amorphous InGaZnO4, In atom (bonded to 6 O; to 5 O without the defect; 2.51 Å from the defect) at interstitial H (charge -1; as a hydroxyl; nearest metals Ga at 2.4 Å, In at 2.5 Å, In at 2.7 Å, In at 2.9 Å and In at 3.1 Å) by r2SCAN meta-GGA (remark: not checked against measurements; a learned potential made the glass; metals trap two of the electrons, and in HSE06 such forms are almost never as stable as charge +1; includes a lasting rearrangement of the glass; without the cell's charged background, about 0.2 eV higher per unit of positive charge; with the core hole its sign may differ) => In 1s BE shift (initial state only) vs. mean In BE of the defect-free film 0.22 eV, initial-state indium 1s core-electron binding energy minus that of the same atom without the defect -0.04 eV